HSE06-D3(BJ)//r²SCAN+rVV10 run on α-cristobalite SiO2(101) with 4.9 single silanols per nm², reaction O-Sc(C5H5)2* + H2O → O-Sc(C5H5)(OH)* + CpH (co-reactant's ligand exchange; following O-H* + ScCp3 → O-Sc(C5H5)2* + CpH; the grafted Sc is bonded to one O and one OH of the surface), 1.63 nm² cell (remark: not checked against measurements; includes a rearrangement of the surface) finished: reactant adsorption energy (negative if bound) = -1.11 eV